Computed values

compound & case & functional & remark & result \\
\hline
gaseous Al(CH3)Br2 & 10 Pa in 100 Pa N2 & unimolecular rate theory on r2SCAN-D4//PBE0-D3(BJ) & the same calculation in ωB97M-V missed its lab check on main-group rates & log10 of an upper bound on the total one-step unimolecular decomposition rate in s⁻¹ (100 °C) -26.5 \\
gaseous cyclo[C(CHCHO)CHCHCHCH] & 10 Pa in 100 Pa N2 & unimolecular rate theory on ωB97M-V//PBE0-D3(BJ) & this method missed its lab check on main-group rates; faster routes may be missing & log10 of an upper bound on the total one-step unimolecular decomposition rate in s⁻¹ (100 °C) -25.5; log10 of an upper bound on the total one-step unimolecular decomposition rate in s⁻¹ (200 °C) -16.5; log10 of an upper bound on the total one-step unimolecular decomposition rate in s⁻¹ (300 °C) -10.7; log10 of an upper bound on the total one-step unimolecular decomposition rate in s⁻¹ (400 °C) -6.5; temperature at which an upper bound on the total one-step unimolecular decomposition rate reaches 0.01 s⁻¹ 560 °C \\
gaseous Al(acac)Cl2 & 10 Pa in 100 Pa of N2, acac: acetylacetonate & unimolecular rate theory on ωB97M(2)//PBE0-D3(BJ) & the same calculation in ωB97M-V missed its lab check on main-group rates; faster routes may be missing & log10 of an upper bound on the total one-step unimolecular decomposition rate in s⁻¹ (100 °C) -28.2 \\
gaseous O2 & 10 Pa in 100 Pa N2 & unimolecular rate theory on CCSD(T)//PBE0-D3(BJ) & the same calculation in ωB97M-V missed its lab check on main-group rates; the program warned about an electronic state & log10 of an upper bound on the total one-step unimolecular decomposition rate in s⁻¹ (100 °C) -59.9; log10 of an upper bound on the total one-step unimolecular decomposition rate in s⁻¹ (200 °C) -45.8; log10 of an upper bound on the total one-step unimolecular decomposition rate in s⁻¹ (300 °C) -36.7; log10 of an upper bound on the total one-step unimolecular decomposition rate in s⁻¹ (400 °C) -30.2 \\
gaseous RhCl(PF3)2 & 10 Pa in 100 Pa of N2 & unimolecular rate theory on r2SCAN-D4//PBE0-D3(BJ) & the same calculation in ωB97M-V missed its lab check on main-group rates; faster routes may be missing; the program warned about an electronic state & log10 of an upper bound on the total one-step unimolecular decomposition rate in s⁻¹ (100 °C) -14.3; log10 of an upper bound on the total one-step unimolecular decomposition rate in s⁻¹ (200 °C) -7.0; log10 of an upper bound on the total one-step unimolecular decomposition rate in s⁻¹ (300 °C) -2.3; log10 of an upper bound on the total one-step unimolecular decomposition rate in s⁻¹ (400 °C) 1.1 \\